At the HSE06 level, interstitial oxygen in amorphous indium gallium zinc oxide (In:Ga:Zn = 5:1:3) (remark: a learned potential made the glass; not checked against measurements, and a related check on crystals missed) shows a standard deviation of the ε(0/-2) transition level across defect sites of 0.12 eV and a standard deviation σ of the site-resolved (0/-2) charge-state transition levels referenced to the valence-band maximum of 0.15 eV.
According to HISS, the N_O defect in a-In-Ga-Zn-O with a cation ratio of In:Ga:Zn = 1:1:2 (remark: a learned potential made the glass; not checked against measurements, and a related check on crystals missed; a single hole may be bound too weakly) has a standard deviation of the ε(+1/0) transition level across defect sites of 0.51 eV, a standard deviation of the ε(0/-1) transition level across defect sites of 0.37 eV, a standard deviation σ of the site-resolved (+1/0) charge-state transition levels referenced to the valence-band maximum of 0.51 eV and a standard deviation σ of the site-resolved (0/-1) charge-state transition levels referenced to the valence-band maximum of 0.35 eV.
According to HSE06, a substitutional H on an O site in amorphous gallium zinc oxide (Ga/Zn = 5/1) (remark: a learned potential made the glass; not checked against measurements; the RPA puts such levels lower in energy) has a standard deviation of the ε(+1/-1) transition level across defect sites of 0.27 eV and a standard deviation over sites of the transition level ε(+1/-1), including any exothermic hop at each charge of 0.22 eV.
According to HSE06 (relaxed in HSE06), N on O's site in amorphous In-Zn oxide (In:Zn = 1:3) (remark: a learned potential made the glass; not checked against measurements, and a related check on crystals missed) has a standard deviation of the ε(+1/-1) transition level across defect sites of 0.32 eV, a standard deviation of the ε(+1/0) transition level across defect sites of 0.42 eV, a standard deviation of the ε(0/-1) transition level across defect sites of 0.28 eV, a standard deviation σ of the site-resolved (+1/-1) charge-state transition levels referenced to the valence-band maximum of 0.33 eV, a standard deviation σ of the site-resolved (+1/0) charge-state transition levels referenced to the valence-band maximum of 0.43 eV and a standard deviation σ of the site-resolved (0/-1) charge-state transition levels referenced to the valence-band maximum of 0.29 eV.
According to r2SCAN, V_O defect in amorphous InGaZnO4 with a low density of 5.53 g/cm³ (remark: a learned potential made the glass; not checked against measurements; the RPA puts such levels lower in energy; some of its traps are shallow in r2SCAN, and may ionise in a larger cell) has a standard deviation of the ε(+2/0) transition level across defect sites of 0.26 eV, a standard deviation over sites of the transition level ε(+2/0), including any exothermic hop at each charge of 0.28 eV and a standard deviation over sites of the +2/0 transition level, both charges at one site of 0.28 eV.
At the DD-PBE0 level, interstitial oxygen in amorphous indium gallium zinc oxide (In:Ga:Zn = 1:4:1) (remark: a learned potential made the glass; not checked against measurements, and a related check on crystals missed) shows a standard deviation of the ε(0/-2) transition level across defect sites of 0.26 eV and a standard deviation σ of the site-resolved (0/-2) charge-state transition levels referenced to the valence-band maximum of 0.33 eV.
At the HISS level, Cl on O's site in amorphous In-Ga-Zn oxide (In:Ga:Zn = 3:1:1) (remark: a learned potential made the glass; not checked against measurements; some sites trap no further electrons; some of its traps are shallow in r2SCAN, and may ionise in a larger cell) shows a standard deviation of the ε(+1/-1) transition level across defect sites of 0.37 eV.
At the r2SCAN level, an O vacancy holding two H in amorphous In-Ga-Zn oxide (In:Ga:Zn = 2:1:1) (remark: a learned potential made the glass; not checked against measurements; the RPA puts such levels lower in energy) shows a standard deviation of the ε(+2/0) transition level across defect sites of 0.20 eV and a standard deviation over sites of the transition level ε(+2/0), including any exothermic hop at each charge of 0.25 eV.
At the DD-PBE0 level, H_O (one H on an O site) in amorphous In-Ga-Zn oxide with In:Ga:Zn = 1:1:4 (remark: a learned potential made the glass; not checked against measurements; some of its traps are shallow in r2SCAN, and may ionise in a larger cell) shows a standard deviation of the ε(+1/-1) transition level across defect sites of 0.20 eV and a standard deviation over sites of the transition level ε(+1/-1), including any exothermic hop at each charge of 0.18 eV.
According to r2SCAN, N on O's site in amorphous In-Ga-Zn oxide (In:Ga:Zn = 2:1:2) (remark: a learned potential made the glass; not checked against measurements, and a related check on crystals missed; a single hole may be bound too weakly) has a standard deviation of the ε(+1/0) transition level across defect sites of 0.38 eV, a standard deviation of the ε(0/-1) transition level across defect sites of 0.33 eV, a standard deviation σ of the site-resolved (+1/0) charge-state transition levels referenced to the valence-band maximum of 0.41 eV and a standard deviation σ of the site-resolved (0/-1) charge-state transition levels referenced to the valence-band maximum of 0.34 eV.
According to DD-PBE0, an O vacancy in amorphous In-Ga-Zn oxide (In:Ga:Zn = 5:1:6) (remark: a learned potential made the glass; not checked against measurements; leaves out sites that trap nothing; some of its traps are shallow in r2SCAN, and may ionise in a larger cell) has a standard deviation of the ε(+2/0) transition level across defect sites of 0.35 eV, a standard deviation over sites of the transition level ε(+2/0), including any exothermic hop at each charge of 0.35 eV and a standard deviation over sites of the +2/0 transition level, both charges at one site of 0.31 eV.
At the HSE06 level, amorphous indium zinc oxide (1:5 In:Zn) with one O replaced by F (remark: a learned potential made the glass; not checked against measurements; some of its traps are shallow in r2SCAN, and may ionise in a larger cell) shows a standard deviation of the ε(+1/-1) transition level across defect sites of 0.25 eV.
According to HISS, the F_O defect in a-In-Ga-Zn-O with a cation ratio of In:Ga:Zn = 1:2:1 (remark: a learned potential made the glass; not checked against measurements; some of its traps are shallow in r2SCAN, and may ionise in a larger cell) has a standard deviation of the ε(+1/-1) transition level across defect sites of 0.25 eV.
According to DD-PBE0, F on O's site in amorphous In-Ga-Zn oxide (In:Ga:Zn = 3:1:2) (remark: a learned potential made the glass; not checked against measurements; some sites trap no further electrons; some of its traps are shallow in r2SCAN, and may ionise in a larger cell) has a standard deviation of the ε(+1/-1) transition level across defect sites of 0.33 eV.
At the HSE06 (relaxed in HSE06) level, one N atom replacing one O atom in a-Ga2O3 (remark: a learned potential made the glass; not checked against measurements, and a related check on crystals missed) shows a standard deviation of the ε(+1/-1) transition level across defect sites of 0.25 eV, a standard deviation of the ε(+1/0) transition level across defect sites of 0.51 eV, a standard deviation of the ε(0/-1) transition level across defect sites of 0.20 eV, a standard deviation σ of the site-resolved (+1/-1) charge-state transition levels referenced to the valence-band maximum of 0.28 eV, a standard deviation σ of the site-resolved (+1/0) charge-state transition levels referenced to the valence-band maximum of 0.53 eV and a standard deviation σ of the site-resolved (0/-1) charge-state transition levels referenced to the valence-band maximum of 0.23 eV.
According to DD-PBE0, amorphous indium gallium oxide (2:1 In:Ga) with one O replaced by F (remark: a learned potential made the glass; not checked against measurements; some of its traps are shallow in r2SCAN, and may ionise in a larger cell) has a standard deviation of the ε(+1/-1) transition level across defect sites of 0.36 eV.
According to HISS, the N_O defect in a-In-Ga-Zn-O with a cation ratio of In:Ga:Zn = 4:1:1 (remark: a learned potential made the glass; not checked against measurements, and a related check on crystals missed; a single hole may be bound too weakly) has a standard deviation of the ε(+1/0) transition level across defect sites of 0.46 eV, a standard deviation of the ε(0/-1) transition level across defect sites of 0.44 eV, a standard deviation σ of the site-resolved (+1/0) charge-state transition levels referenced to the valence-band maximum of 0.51 eV and a standard deviation σ of the site-resolved (0/-1) charge-state transition levels referenced to the valence-band maximum of 0.41 eV.
According to HSE06, V_O defect in amorphous In-Ga-Zn oxide, In/Ga/Zn = 2/3/1 (remark: a learned potential made the glass; not checked against measurements; the RPA puts such levels lower in energy; some of its traps are shallow in r2SCAN, and may ionise in a larger cell) has a standard deviation of the ε(+2/0) transition level across defect sites of 0.40 eV, a standard deviation over sites of the transition level ε(+2/0), including any exothermic hop at each charge of 0.33 eV and a standard deviation over sites of the +2/0 transition level, both charges at one site of 0.36 eV.
At the HSE06 level, amorphous indium gallium oxide (3:1 In:Ga) with one O replaced by F (remark: a learned potential made the glass; not checked against measurements; some sites trap no further electrons; some of its traps are shallow in r2SCAN, and may ionise in a larger cell) shows a standard deviation of the ε(+1/-1) transition level across defect sites of 0.39 eV.
According to DD-PBE0, V_O defect in amorphous In-Ga-Zn oxide, In/Ga/Zn = 4/2/3 (remark: a learned potential made the glass; not checked against measurements; leaves out sites that trap nothing; some of its traps are shallow in r2SCAN, and may ionise in a larger cell) has a standard deviation of the ε(+2/0) transition level across defect sites of 0.39 eV, a standard deviation over sites of the transition level ε(+2/0), including any exothermic hop at each charge of 0.31 eV and a standard deviation over sites of the +2/0 transition level, both charges at one site of 0.27 eV.
According to DD-PBE0, a substitutional H on an O site in amorphous indium gallium oxide (In/Ga = 1/1) (remark: a learned potential made the glass; not checked against measurements; some of its traps are shallow in r2SCAN, and may ionise in a larger cell) has a standard deviation of the ε(+1/-1) transition level across defect sites of 0.34 eV and a standard deviation over sites of the transition level ε(+1/-1), including any exothermic hop at each charge of 0.30 eV.
At the HISS level, a substitutional H on an O site in amorphous indium zinc oxide (In/Zn = 1/1) (remark: a learned potential made the glass; not checked against measurements; leaves out sites that trap nothing; some of its traps are shallow in r2SCAN, and may ionise in a larger cell) shows a standard deviation of the ε(+1/-1) transition level across defect sites of 0.40 eV and a standard deviation over sites of the transition level ε(+1/-1), including any exothermic hop at each charge of 0.27 eV.
At the HSE06 (relaxed in HSE06) level, an O vacancy holding one H in amorphous In-Ga-Zn oxide (In:Ga:Zn = 3:2:1) (remark: a learned potential made the glass; not checked against measurements; the RPA puts such levels lower in energy; leaves out sites that trap nothing; some of its traps are shallow in r2SCAN, and may ionise in a larger cell) shows a standard deviation of the ε(+1/-1) transition level across defect sites of 0.16 eV and a standard deviation over sites of the transition level ε(+1/-1), including any exothermic hop at each charge of 0.15 eV.
At the HISS level, interstitial O in amorphous In-Ga oxide (In:Ga = 1:2) (remark: a learned potential made the glass; not checked against measurements, and a related check on crystals missed) shows a standard deviation of the ε(0/-2) transition level across defect sites of 0.23 eV and a standard deviation σ of the site-resolved (0/-2) charge-state transition levels referenced to the valence-band maximum of 0.24 eV.
According to HSE06, amorphous indium zinc oxide (2:1 In:Zn) with one O replaced by F (remark: a learned potential made the glass; not checked against measurements; only 8 of 16 sites gave a value; some sites trap no further electrons; some of its traps are shallow in r2SCAN, and may ionise in a larger cell) has a standard deviation of the ε(+1/-1) transition level across defect sites of 0.32 eV.
At the HISS level, an O vacancy holding two H in amorphous Ga-Zn oxide (Ga:Zn = 1:2) (remark: a learned potential made the glass; not checked against measurements) shows a standard deviation of the ε(+2/0) transition level across defect sites of 0.38 eV and a standard deviation over sites of the transition level ε(+2/0), including any exothermic hop at each charge of 0.37 eV.